First-principles data

[r2SCAN on HSE06 geometries] wurtzite gallium nitride, H interstitial (H(i)), charge 0, spin 1/2, about C3v symmetry, nucleus: Ga with 4 N at 1.95 to 1.98 Å and 1 H at 2.05 Å, 2.05 Å from the atom with the most spin, mean of 3 alike (remark: this charge is never the stable one): ⁶⁹Ga quadrupolar coupling constant CQ = 5.38 MHz, local spin population from Voronoi analysis = -0.002 electrons
[r2SCAN-D4//ωB97X-D3(BJ)] product complex of the vapor-phase ligand redistribution MoO2Br2 + AlI3 → MoO2BrI + AlBrI2, singlet (remark: not checked against measurements): relative enthalpy at 298 K (vs. separated reactants) = -90.9 kJ mol⁻¹
[transition-state theory on ωB97M-V//r2SCAN+rVV10] methylated amorphous SiO2 with 2.8 Si-CH3/nm² and 1.4 OH/nm² (model of SiOCH), reaction O-H* + Ru(tmm)(CO)3 → O-Ru(CO)3(tmm·H)* (Ru(tmm)(CO)3 = tricarbonyl(trimethylenemethane)ruthenium) at a full inhibitor layer of butyl(dimethylamino)dimethylsilane (bound by SiMe2(nBu)(NMe2) + H* → SiC6H15* + C2H7N; 0.7 per nm²), 1.45 nm² cell, gas at 10 Pa (remark: not checked against measurements; a higher saddle may lie on the way; an unconfirmed saddle; one patch of a glass that a learned potential made; the slab may have a lower form; with estimated vibrations): Ea(from adsorbed state, 250 °C) in the Arrhenius rate law = 1.77 eV, log10 of the forward rate constant from the adsorbed state (s⁻¹) at 250 °C = -4.0, log10 of the backward rate constant (s⁻¹) at 250 °C = 2.4, log10 of the forward turnover frequency in s⁻¹ at 250 °C, neglecting the reverse reaction = -11.8
[B3LYP-D4/C-PCM] the second transition state in the aqueous cleavage of the Si-N bond of Si(OSiH3)2(OH)-NHSiH3 (a cluster model of silicon oxynitride) by water, 3 further explicit waters, in pure water, associative path; at this point: H transfer: silicon–nitrogen separation along the bond to the leaving group = 1.728 angstrom, absolute value of the imaginary frequency = 497 cm-1
[RPBE//rev-vdW-DF2] surface reaction Ti(CH3)2_ads → Ti(CH3)_ads + CH3_ads on Al3Ti(110), Al termination (remark: this method puts whole depositions too far uphill): reaction energy E_rxn, non-interacting separate adsorbates = 0.51 eV
[HSE06 on r2SCAN geometries] titanium diboride (space group P6/mmm), Ru diffusion via vacancies, on Ti's site, paired with a vacancy of Ti (remark: not checked against measurements; a hybrid on so coarse a k-mesh is unreliable in a metal; activation energies built on it missed their lab check): migration barrier within the (001) plane = 5.87 eV
[r2SCAN+rVV10//rev-vdW-DF2] Ir(CH3)(CO)3* + H* -> Ir(CO)3* + CH4* on Al/Ir-terminated IrAl (110) (remark: this method puts whole depositions too far uphill): reaction energy E_rxn, non-interacting separate adsorbates = 0.08 eV
[r2SCAN+rVV10] calcium-doped Hf0.5Zr0.5O2 in the polar Pca2_1 phase, Ca on 3.12% of cation sites with compensating V_O on 1.56% of O sites, clamped to the polar phase's (001) plane at -1% biaxial strain, in its own lowest orientation, one quasi-random Zr16Hf15CaO63 cell: average Bader charge of Ca = 1.57 e, average Bader charge of Hf = 2.73 e, average Bader charge of Zr = 2.69 e, average Bader charge of O = -1.36 e
[HSE] w-aluminum nitride, Ge-vacancy pair (GeAl–VAl), in its lowest form at each charge (remark: not checked against measurements): minimum eigenvalue of the elastic dipole tensor P(q = -2), electron chemical potential at the VBM (positive for a defect that expands the host) = -7.5 eV, middle eigenvalue of the elastic dipole tensor, charge state -2, EF at the valence band maximum (positive for lattice expansion) = 16.8 eV, largest principal elastic dipole component, q = -2, Fermi level referenced to and set at the VBM (positive sign for lattice dilation) = 17.1 eV
[r2SCAN on r2SCAN+rVV10 geometries] silicon (100) surface in the 2×1 reconstruction with one hydrogen atom bonded to each dimer atom, Cl atom (bonded to Si of the surface; one of 2 alike) of reacted Cl2 (split into 2 × Cl (on Si)), coverage 0.85 per nm² (remark: other products may be lower): initial-state Bader charge of Cl (no core hole) = -0.76 e, Bader charge on Cl in the core-hole state, including the charge of the hole = -0.02 e, adsorbate's uptake of Bader electrons in response to core ionisation (overstates the charge transfer) = 0.23
[r2SCAN-D4//ωB97X-D3(BJ)] gaseous RhF3, name: rhodium trifluoride (remark: the singlet is spin-contaminated, so the true gap is probably about twice this): Eel(S = 0) − Eel(S = 1) = 0.37 eV
[B3LYP-D4/C-PCM] third transition state in the aqueous cleavage of the Y-O bond of Y(OH)2(H2O)-OSi(OH)3 (a cluster model of a silicate of Y) by H3PO4, 3 further explicit waters, etchant at 1 mol/L, a path on which the metal first binds the new group; at this point: Y-O breaks: yttrium–oxygen separation along the bond to the leaving group = 3.192 angstrom, absolute value of the imaginary frequency = 59 cm-1